DFT results

Crystal & Symmetry & System & Theory & Result \\
\hline
orthorhombic Ge3 Si1 Sn6 & Imm2, no. 44 & - & r²SCAN & computed band gap 0.00 eV \\
(101̄1)-oriented hexagonal C8 La1 surface & P6/mmm, no. 191 & 6.3 Å thick & PBEsol & WF 2.07 eV \\
Lu4Hf3O12 & P-1 & (001) surface, 12.4 Å film & HSE06 & computed band gap 4.75 eV \\
Mn2SnF6 & P-31m & - & LDA & largest local magnetic moment (spin contribution) 4.587 μB \\